binary-encounter-Bethe (BEB) theory on Hartree-Fock orbitals with an ωB97M-V threshold run on gaseous InMeF2, name: difluoro(methyl)indium (remark: not checked against measurements) finished: total electron-impact ionization cross section at 100 eV = 8.08 Å², total electron-impact ionization cross section at 200 eV = 7.23 Å², total electron-impact ionization cross section at 500 eV = 4.73 Å², total electron-impact ionization cross section at 1000 eV = 3.00 Å²
binary-encounter-Bethe (BEB) theory on Hartree-Fock orbitals with an ωB97M-V threshold run on gaseous MnCl3, name: manganese trichloride (remark: not checked against measurements; its ionization threshold is unsure; Hartree-Fock's electronic state may differ from DFT's) finished: total electron-impact ionization cross section at 100 eV = 11.3 Å², total electron-impact ionization cross section at 200 eV = 9.03 Å², total electron-impact ionization cross section at 500 eV = 5.38 Å², total electron-impact ionization cross section at 1000 eV = 3.29 Å²
binary-encounter-Bethe (BEB) theory on Hartree-Fock orbitals with an ωB97M-V threshold run on gaseous [GaBr3]2, name: gallium tribromide dimer (remark: not checked against measurements) finished: total electron-impact ionization cross section at 100 eV = 25.1 Å², total electron-impact ionization cross section at 200 eV = 19.3 Å², total electron-impact ionization cross section at 500 eV = 11.3 Å², total electron-impact ionization cross section at 1000 eV = 6.94 Å²
binary-encounter-Bethe (BEB) theory on Hartree-Fock orbitals with an ωB97M-V threshold run on gaseous NFBr, name: bromofluoronitrogen (remark: not checked against measurements) finished: total electron-impact ionization cross section at 100 eV = 5.93 Å², total electron-impact ionization cross section at 200 eV = 4.92 Å², total electron-impact ionization cross section at 500 eV = 3.00 Å², total electron-impact ionization cross section at 1000 eV = 1.85 Å²
binary-encounter-Bethe (BEB) theory on Hartree-Fock orbitals with an ωB97M-V threshold run on gaseous IrCl3Br, name: bromotrichloroiridium (remark: not checked against measurements; Hartree-Fock's electronic state may differ from DFT's; a ground state's spin is unsure) finished: total electron-impact ionization cross section at 100 eV = 16.0 Å², total electron-impact ionization cross section at 200 eV = 12.7 Å², total electron-impact ionization cross section at 500 eV = 7.39 Å², total electron-impact ionization cross section at 1000 eV = 4.47 Å²
binary-encounter-Bethe (BEB) theory on Hartree-Fock orbitals with an ωB97M-V threshold run on gaseous PtO(OH), name: hydroxooxoplatinum (remark: not checked against measurements; its ionization threshold is unsure; Hartree-Fock's electronic state may differ from DFT's) finished: total electron-impact ionization cross section at 100 eV = 8.09 Å², total electron-impact ionization cross section at 200 eV = 6.96 Å², total electron-impact ionization cross section at 500 eV = 4.38 Å², total electron-impact ionization cross section at 1000 eV = 2.73 Å²
binary-encounter-Bethe (BEB) theory on Hartree-Fock orbitals with an ωB97M-V threshold run on gaseous SnCl4(OMe2), name: tetrachloro(dimethyl ether)tin (remark: not checked against measurements) finished: total electron-impact ionization cross section at 100 eV = 21.3 Å², total electron-impact ionization cross section at 200 eV = 16.7 Å², total electron-impact ionization cross section at 500 eV = 9.73 Å², total electron-impact ionization cross section at 1000 eV = 5.87 Å²
binary-encounter-Bethe (BEB) theory on Hartree-Fock orbitals with an ωB97M-V threshold run on gaseous ReF6, name: rhenium hexafluoride (remark: not checked against measurements; Hartree-Fock's electronic state may differ from DFT's) finished: total electron-impact ionization cross section at 100 eV = 8.46 Å², total electron-impact ionization cross section at 200 eV = 8.22 Å², total electron-impact ionization cross section at 500 eV = 5.66 Å², total electron-impact ionization cross section at 1000 eV = 3.66 Å²
binary-encounter-Bethe (BEB) theory on Hartree-Fock orbitals with an ωB97M-V threshold run on gaseous GeCl3(NCO), name: trichloro(isocyanato)germane (remark: not checked against measurements) finished: total electron-impact ionization cross section at 100 eV = 14.5 Å², total electron-impact ionization cross section at 200 eV = 11.6 Å², total electron-impact ionization cross section at 500 eV = 6.88 Å², total electron-impact ionization cross section at 1000 eV = 4.18 Å²
binary-encounter-Bethe (BEB) theory on Hartree-Fock orbitals with an ωB97M-V threshold run on gaseous TeF5, name: tellurium pentafluoride (remark: not checked against measurements) finished: total electron-impact ionization cross section at 100 eV = 7.46 Å², total electron-impact ionization cross section at 200 eV = 7.05 Å², total electron-impact ionization cross section at 500 eV = 4.76 Å², total electron-impact ionization cross section at 1000 eV = 3.05 Å²
binary-encounter-Bethe (BEB) theory on Hartree-Fock orbitals with an ωB97M-V threshold run on gaseous Mg(NCO)2, name: bis(isocyanato)magnesium (remark: not checked against measurements) finished: total electron-impact ionization cross section at 100 eV = 10.8 Å², total electron-impact ionization cross section at 200 eV = 9.00 Å², total electron-impact ionization cross section at 500 eV = 5.51 Å², total electron-impact ionization cross section at 1000 eV = 3.40 Å²
binary-encounter-Bethe (BEB) theory on Hartree-Fock orbitals with an ωB97M-V threshold run on gaseous B(NCO)3, name: tris(isocyanato)borane (remark: not checked against measurements) finished: total electron-impact ionization cross section at 100 eV = 12.9 Å², total electron-impact ionization cross section at 200 eV = 11.2 Å², total electron-impact ionization cross section at 500 eV = 7.01 Å², total electron-impact ionization cross section at 1000 eV = 4.37 Å²
binary-encounter-Bethe (BEB) theory on Hartree-Fock orbitals with an ωB97M-V threshold run on gaseous InHCl2, name: dichlorohydridoindium (remark: not checked against measurements) finished: total electron-impact ionization cross section at 100 eV = 9.93 Å², total electron-impact ionization cross section at 200 eV = 7.94 Å², total electron-impact ionization cross section at 500 eV = 4.75 Å², total electron-impact ionization cross section at 1000 eV = 2.91 Å²
binary-encounter-Bethe (BEB) theory on Hartree-Fock orbitals with an ωB97M-V threshold run on gaseous CrO2H(OiPr), name: hydrido(isopropoxo)dioxochromium (remark: not checked against measurements; its ionization threshold is unsure; Hartree-Fock's electronic state may differ from DFT's) finished: total electron-impact ionization cross section at 100 eV = 14.4 Å², total electron-impact ionization cross section at 200 eV = 12.3 Å², total electron-impact ionization cross section at 500 eV = 7.62 Å², total electron-impact ionization cross section at 1000 eV = 4.73 Å²
binary-encounter-Bethe (BEB) theory on Hartree-Fock orbitals with an ωB97M-V threshold run on gaseous BMe3(AsH3), name: (arsine)trimethylboron (remark: not checked against measurements) finished: total electron-impact ionization cross section at 100 eV = 15.2 Å², total electron-impact ionization cross section at 200 eV = 11.6 Å², total electron-impact ionization cross section at 500 eV = 6.65 Å², total electron-impact ionization cross section at 1000 eV = 3.99 Å²
binary-encounter-Bethe (BEB) theory on Hartree-Fock orbitals with an ωB97M-V threshold run on gaseous ZnFBr, name: bromofluorozinc (remark: not checked against measurements) finished: total electron-impact ionization cross section at 100 eV = 7.20 Å², total electron-impact ionization cross section at 200 eV = 6.07 Å², total electron-impact ionization cross section at 500 eV = 3.90 Å², total electron-impact ionization cross section at 1000 eV = 2.50 Å²
binary-encounter-Bethe (BEB) theory on Hartree-Fock orbitals with an ωB97M-V threshold run on gaseous YCl3(OMe2), name: trichloro(dimethyl ether)yttrium (remark: not checked against measurements; Hartree-Fock's electronic state may differ from DFT's) finished: total electron-impact ionization cross section at 100 eV = 19.1 Å², total electron-impact ionization cross section at 200 eV = 15.2 Å², total electron-impact ionization cross section at 500 eV = 8.87 Å², total electron-impact ionization cross section at 1000 eV = 5.37 Å²
binary-encounter-Bethe (BEB) theory on Hartree-Fock orbitals with an ωB97M-V threshold run on gaseous TeO2F, name: fluorodioxotellurium (remark: not checked against measurements) finished: total electron-impact ionization cross section at 100 eV = 6.93 Å², total electron-impact ionization cross section at 200 eV = 6.02 Å², total electron-impact ionization cross section at 500 eV = 3.80 Å², total electron-impact ionization cross section at 1000 eV = 2.37 Å²
binary-encounter-Bethe (BEB) theory on Hartree-Fock orbitals with an ωB97M-V threshold run on gaseous WF6(PMe3), name: hexafluoro(trimethylphosphine)tungsten (remark: not checked against measurements; Hartree-Fock's electronic state may differ from DFT's) finished: total electron-impact ionization cross section at 100 eV = 19.1 Å², total electron-impact ionization cross section at 200 eV = 16.9 Å², total electron-impact ionization cross section at 500 eV = 10.8 Å², total electron-impact ionization cross section at 1000 eV = 6.76 Å²
binary-encounter-Bethe (BEB) theory on Hartree-Fock orbitals with an ωB97M-V threshold run on gaseous Si2H6, name: disilane (remark: not checked against measurements) finished: total electron-impact ionization cross section at 100 eV = 8.14 Å², total electron-impact ionization cross section at 200 eV = 5.97 Å², total electron-impact ionization cross section at 500 eV = 3.29 Å², total electron-impact ionization cross section at 1000 eV = 1.94 Å²
binary-encounter-Bethe (BEB) theory on Hartree-Fock orbitals with an ωB97M-V threshold run on gaseous Al(GeH3)Cl2, name: dichloro(germyl)aluminium (remark: not checked against measurements) finished: total electron-impact ionization cross section at 100 eV = 12.4 Å², total electron-impact ionization cross section at 200 eV = 9.30 Å², total electron-impact ionization cross section at 500 eV = 5.21 Å², total electron-impact ionization cross section at 1000 eV = 3.09 Å²
binary-encounter-Bethe (BEB) theory on Hartree-Fock orbitals with an ωB97M-V threshold run on gaseous ZnCl2(OMe2), name: dichloro(dimethyl ether)zinc (remark: not checked against measurements) finished: total electron-impact ionization cross section at 100 eV = 15.4 Å², total electron-impact ionization cross section at 200 eV = 12.6 Å², total electron-impact ionization cross section at 500 eV = 7.71 Å², total electron-impact ionization cross section at 1000 eV = 4.79 Å²
binary-encounter-Bethe (BEB) theory on Hartree-Fock orbitals with an ωB97M-V threshold run on gaseous TiH2Cl2, name: dichlorodihydridotitanium (remark: not checked against measurements; Hartree-Fock's electronic state may differ from DFT's) finished: total electron-impact ionization cross section at 100 eV = 9.67 Å², total electron-impact ionization cross section at 200 eV = 7.61 Å², total electron-impact ionization cross section at 500 eV = 4.44 Å², total electron-impact ionization cross section at 1000 eV = 2.69 Å²
binary-encounter-Bethe (BEB) theory on Hartree-Fock orbitals with an ωB97M-V threshold run on gaseous CH3C≡CH, name: propyne (remark: not checked against measurements) finished: total electron-impact ionization cross section at 100 eV = 6.83 Å², total electron-impact ionization cross section at 200 eV = 5.37 Å², total electron-impact ionization cross section at 500 eV = 3.13 Å², total electron-impact ionization cross section at 1000 eV = 1.89 Å²